Computed values

1. L12 TaRh3 in Pm-3m: DFT (r2SCAN) G 165 GPa, Young's modulus E 416 GPa
2. CsInSe2 in C2/c: DFT-PBE ΔHf -0.93 eV atom⁻¹
3. LaAuCN2 in P2_1/m: DFT (r2SCAN) ΔHf -0.79 eV atom⁻¹
4. Ac3SnS3 in R32: r²SCAN+rVV10 V/N 30.9 A^3/atom
5. CeOs3Al2 in P-3m1: DFT (r2SCAN) total magnetic moment per atom 0.00 μ_B/atom
6. K2SiH7 in R-3m: DFT-PBE density ρ 1.47 g/cm³, signed distance to the hull of all other phases (positive above) 16 meV/atom, atomisation energy per atom 2.36 eV atom⁻¹
7. LuNiSi2 in Immm: DFT (r2SCAN) V/N 15.4 A^3/atom
8. Li2GeIrO6 in Pnn2: DFT (r2SCAN) V/N 9.8 A^3/atom
9. Ba2CaIrO6 in Fm-3m: DFT-PBE density ρ 6.69 g/cm³, signed distance to the hull of all other phases (positive above) -88 meV/atom, atomisation energy per atom 5.33 eV atom⁻¹
10. Tl2NiCoCl6 in P2_1/m: r²SCAN+U+rVV10 (remark: the magnetic order is undecided) total magnetic moment per atom 0.00 μ_B/atom
11. Rb2AgP3S9 in P1: HSEsol calculated minimum direct band gap 3.67 eV, density ρ 2.51 g/cm³, signed distance to the hull of all other phases (positive above) 13 meV/atom
12. YFe3Co2 in Imm2: DFT (r2SCAN) maximum atomic magnetic moment μ_max 3.20 Bohr magnetons, μ0M 1.51 T, magnitude of the spin polarisation P at the Fermi energy 54 %, E(lowest non-FM order) − E(FM) 197 meV per magnetic atom